Calculated properties

otherwise bare GaP(110) surface, reaction AsH2* → AsH* + H* (decomposition of an adsorbed fragment; the group's H moves to a surface P atom that is three or more bonds from its site, and its As atom bonds to a surface P atom that is three or more bonds from its site) at two bonded surface atoms (Ga-AsH2 and P-H), slab area 1.25 nm² per cell
functional: r2SCAN+rVV10
remark: its k-points omit Γ, so the gap may be too wide
position of the slab's highest filled level on the vacuum scale prior to the reaction step: -5.77 eV
energy of the slab's lowest unoccupied state relative to the vacuum level before reaction: -3.88 eV

In on Si's site with added H near the interface of pseudomorphic Si0.75Ge0.25 on Si(001), 3.4 Å deep in Si₀.₇₅Ge₀.₂₅, measured from interface 1
functional: HISS
remark: one site in one model; one charge is only metastable; the passivant doesn't stay bonded at the defect; the same calculation in HSE06 missed its lab check
ε(0/-2) − E_VBM, Si₀.₇₅Ge₀.₂₅: 1.49 eV

wurtzite AlN alloyed with Ca and Si at 16.7% and 16.7% of the cation sites, respectively, ε = -1% (biaxial), (0001) film, Al₃₂Ca₈Si₈N₄₈ SQS supercell, collective wurtzite-to-wurtzite inversion via the layered-hexagonal geometry
functional: HSE06 on r2SCAN+rVV10 geometries
remark: not checked against measurements
ferroelectric switching barrier: 535.0 meV per formula unit

the transition state of the gas-phase oxidative addition Ir(acac)(CO)2 + H2S → IrH(acac)(SH)(CO)2, singlet path; acac: acetylacetonate
functional: ωB97X-D3(BJ)
abs(ν_imag): 576 1/cm
net Hirshfeld charge on the first reactant moiety: 0.00 e

bare Ta(110) surface, ordered monolayer of the carboxylic acid C12H24O2 (R-COOH → RCOO* + ½ H2, R = undecyl), molecular coverage 5.21 nm⁻², 2 per periodic cell
functional: optB88-vdW on rev-vdW-DF2 geometries
remark: not checked against measurements; a carboxylate has bent over, and binds through its carbon too
reaction energy per molecule relative to the uncoated surface and gas-phase molecules (negative = favorable): -4.38 eV

monoclinic P21/c ZrO₂ co-doped with Ge (3.12%) and Sn (3.12%) on the cation sublattice, zero pressure, one Zr₃₀GeSnO₆₄ SQS
functional: LDA
mean static relative permittivity at constant strain: 19.4
lowest principal low-frequency permittivity at constant strain, electronic plus ionic: 16.0
intermediate principal value of the clamped static dielectric tensor: 20.0
ε_max^S (static, largest principal value): 22.2

the reaction HCOOH* → HCO* + OH* on Ir(211) precovered with 1.6 (MeCp) per nm², 1.82 nm² cell
functional: harmonic transition-state theory on optB88-vdW//rev-vdW-DF2
remark: the same calculation in rev-vdW-DF2 missed its lab check on clean surfaces' barriers
log10 of the rate constant of the forward reaction in s⁻¹ at 200 °C: 7.3
log10 of the rate constant of the forward reaction in s⁻¹ at 300 °C: 8.1
log10 of the rate constant of the forward reaction in s⁻¹ at 400 °C: 8.6
300 °C reverse rate constant per site at unit coverages, log10(k/s⁻¹): 0.6

Janus monolayer Si₂STe of SnS type with Si–S in the top sublayer and Si–Te in the bottom sublayer, fixed-lattice homogeneous switching
functional: r2SCAN
remark: not checked against measurements; the gap closes away from the polar form, so it's sensitive to the k-mesh
activation barrier for polarization switching: 733.46 meV per 4-atom cell

amorphous gallium zinc oxide with an atomic Ga:Zn ratio of 1:1, Ga atom (bonded to 4 O; 3.82 Å from the defect) at interstitial H (charge +1; as a hydroxyl; nearest metals Zn at 2.3 Å, Ga at 2.6 Å, Ga at 2.6 Å, Zn at 2.6 Å and Zn at 2.7 Å)
functional: r2SCAN
remark: such values missed their lab check; a learned potential made the glass
⁷¹Ga NMR quadrupolar coupling parameter C_Q: -22.2 MHz
quadrupolar asymmetry parameter ηQ: 0.27

aluminum on the zirconium site near the interface of a-ZrO₂ on a-Al₂O₃, distance to interface 1 = 2.7 Å, in a-ZrO₂, O coordination number 8
functional: HSE06
remark: one site in one model
total spin moment in charge state 0: 1 Bohr magnetons
Al–O bond length, the shortest bond of the Al atom, in charge state 0: 1.759 Å
IAO partial charge on Al (charge state 0): 1.24 e
largest atomic Hirshfeld spin population, on O, charge state 0: 0.63 Bohr magnetons

Si₀.₅Ge₀.₅(100)-(2×1) with one Cl per dimer atom, etch step (*Si)GeCl3 + Cl(g) → *Si• + GeCl4(g) (Cl• breaking the last Ge-Si back bond, from the Ge side; once the site has reacted with 2 Cl2), starting geometry around one Ge atom: Ge-Cl bonds of 2.17, 2.18 and 2.19 Å, Ge-Si bond of 2.53 Å, in a cell of 1.22 nm²
functional: transition-state theory on RPBE//r2SCAN+rVV10
remark: r2SCAN+rVV10 missed its lab check on barriers; a lower path may exist; includes the strain of a crowded layer; one random arrangement of the alloy; semilocal DFT tends to lower or remove radicals' barriers; without the halogen atom's spin-orbit coupling
log10 of the rate in s⁻¹ at which a free site reacts over the barrier with the gas at 1 Torr, 25 °C: -1.5
log10 of the rate in s⁻¹ at which a free site reacts over the barrier with the gas at 1 Torr, 250 °C: 1.0
log10 of the rate in s⁻¹ at which a free site reacts over the barrier with the gas at 1 Torr, 600 °C: 2.4

silylation Pt(CH₃)₂(cod) + Si₂Cl₆ = Pt(SiCl₃)(CH₃)(cod) + SiCl₃CH₃, gas phase, cod: 1,5-cyclooctadiene
functional: transition-state theory with Eckart tunneling on r2SCAN-D4//ωB97X-D3(BJ)
remark: not checked against measurements; part of the path wasn't followed, so the barrier may be higher
log₁₀[k∞(100 °C)/(cm³ molec⁻¹ s⁻¹)]: -35.6
log₁₀[k∞(200 °C)/(cm³ molec⁻¹ s⁻¹)]: -31.6
log₁₀[k∞(300 °C)/(cm³ molec⁻¹ s⁻¹)]: -29.0
log₁₀[k∞(400 °C)/(cm³ molec⁻¹ s⁻¹)]: -27.1